AuLaSrSi3 (Fmmm), 197Au nuclear gamma resonance (NGR) spectrum; r²SCAN; electric quadrupole splitting at the gold nucleus 2.12 mm/s; V_zz at the Au nucleus 20.0 ×10²¹ V/m²; gold electric field gradient (EFG) asymmetry parameter 0.13
Sn4Au4Zr3 (I-42m); r²SCAN; V_zz at the Au nucleus 5.59 ×10²¹ V/m²; gold electric field gradient (EFG) asymmetry parameter 0.44; Au quadrupolar coupling magnitude 74.0 MHz; highest NQR transition frequency for Au 38.2 MHz
Ti2OsPtSb2 (I-42d); r²SCAN; Os quadrupolar coupling magnitude 28.3 MHz; highest NQR transition frequency for Os 14.1 MHz
Np2AcRb3Te6 (C2/m); r2SCAN+rVV10; average QTAIM atomic volume of Rb 30.2 Å3; average QTAIM atomic volume of Ac 27.6 Å3; average QTAIM atomic volume of Np 24.5 Å3; average QTAIM atomic volume of Te 52.6 Å3
Sr2ZnMoO6 (I4/m), Mo vacancy; r2SCAN with HSE06 band edges; no. of unpaired electrons for defect charge +2 2
AuRh4Ti3 (P4/mmm), 197Au nuclear gamma resonance (NGR) spectrum; r²SCAN; electric quadrupole splitting at the gold nucleus -0.29 mm/s; V_zz at the Au nucleus -2.78 ×10²¹ V/m²; gold electric field gradient (EFG) asymmetry parameter 0.00
Pt3Sc2Si2 (Pbam); r2SCAN + SOC (remark: The undoped crystal's own electrons and holes change the coefficient by 10 μV/K or more up to 10²¹ per cm³ at 300 K, up to 10²¹ at 600 K and up to 10²¹ at 900 K, and the second set's often at heavier doping and lower temperature too. Those values hang on the overlap, and on giving electrons and holes the same relaxation time. HSE06 gives these bands no gap); intrinsic Seebeck coefficient at 300 K 9 μV K⁻¹
orthorhombic silicon diphosphide (Pbam); r2SCAN + SOC; a-axis Seebeck coefficient α_a (undoped, T = 600 K) 407 μV K⁻¹; thermopower S (undoped, c direction, 600 K) -1072 μV K⁻¹
TaN(11-20) [P-62m] contact on cubic ScNiBi(100); r2SCAN+rVV10 with HSE06 band edges (remark: this method failed a lab check: a barrier's change between two metals on one substrate); p-SBH -0.19 eV
NiScSi3 (Cmmm); r2SCAN + SOC (remark: The undoped crystal's own electrons and holes change the coefficient by 10 μV/K or more up to 10²¹ per cm³ at 300 K, up to 10²¹ at 600 K and up to 10²¹ at 900 K, and the second set's often at heavier doping and lower temperature too. Those values hang on the overlap, and on giving electrons and holes the same relaxation time); intrinsic Seebeck coefficient at 300 K 2 μV K⁻¹; intrinsic Seebeck coefficient at 600 K 5 μV K⁻¹; intrinsic Seebeck coefficient at 900 K 9 μV K⁻¹
Ta4Sr5O15 (P-3c1), CB electrons; HSE06 + SOC; Seebeck coefficient (1e+18 cm⁻³ doping, 300 K) -534 μV K⁻¹; Seebeck coefficient (1e+19 cm⁻³ doping, 300 K) -336 μV K⁻¹; Seebeck coefficient (1e+20 cm⁻³ doping, 300 K) -148 μV K⁻¹; Seebeck coefficient (1e+21 cm⁻³ doping, 300 K) -78 μV K⁻¹
Sr2MgIr2 (C2/c); r²SCAN; V_zz at the Ir nucleus -13.9 ×10²¹ V/m²; iridium electric field gradient (EFG) asymmetry parameter 0.97; Ir quadrupolar coupling magnitude 275 MHz; highest NQR transition frequency for Ir 157 MHz
BiS2 (bismuth disulfide) (C2/m); r2SCAN+rVV10 and r2SCAN; polaronic electron mass 0.51 m₀
OsMo2Ta6 (C2/m), 189Os nuclear gamma resonance (NGR) spectrum; r²SCAN; eQV_zz(Os) 3.73 mm/s; V_zz at the Os nucleus 5.23 ×10²¹ V/m²; osmium electric field gradient (EFG) asymmetry parameter 0.08
CsCl-type SmRh(110) contact on cubic SrO(100); r2SCAN+rVV10 with HSE06 band edges (remark: this method failed a lab check: a barrier's change between two metals on one substrate; 4f levels left out); n-SBH 1.35 eV
Ir4Ti4Zr5 (I4/m); r²SCAN; V_zz at the Ir nucleus 16.5 ×10²¹ V/m²; iridium electric field gradient (EFG) asymmetry parameter 0.49
HoTlSe2 (R-3m); HSE; ratio of a-axis electrical conductivity to relaxation time at 900 K without doping 0.00023 ×10¹⁸ per Ω m s; undoped electrical conductivity over relaxation time along the c axis at 900 K 0.00043 ×10¹⁸ per Ω m s
CoMo2B2 (P4/mbm); r²SCAN; DOS at E_F 0.45 per eV per atom; γ_bare 5.30 mJ/(mol K²)
Zn3Au2CuHf2Sc (Amm2); r²SCAN; V_zz at the Hf nucleus 11.0 ×10²¹ V/m²; hafnium electric field gradient (EFG) asymmetry parameter 0.06
InCoLa5 (P4/mmm); r2SCAN + SOC; magneto-crystalline anisotropy energy density K_MCA -0.27 MJ/m³; E_MCA -0.36 meV per magnetic atom
P21/c Bi2O3(010) on P63mc AlN(11-20); r2SCAN+rVV10 with HSE06 band edges (remark: this method missed its lab check); band offset CBM(film) − CBM(substrate) -2.31 eV
N2H8NaFeF6 (Fm-3m); r2SCAN + SOC; magneto-crystalline anisotropy energy density K_MCA -0.030 MJ/m³; E_MCA -0.029 meV per magnetic atom
AuPt (R-3m), 197Au nuclear gamma resonance (NGR) spectrum; r²SCAN; electric quadrupole splitting at the gold nucleus -0.31 mm/s; V_zz at the Au nucleus -2.97 ×10²¹ V/m²; gold electric field gradient (EFG) asymmetry parameter 0.00
MgO (Fm-3m), interstitial Cu; r2SCAN with HSE06 band edges (remark: further charges may be stable); spectral width of the emission at T = 300 K (e⁻ capture, initial q = +2) 0.76 eV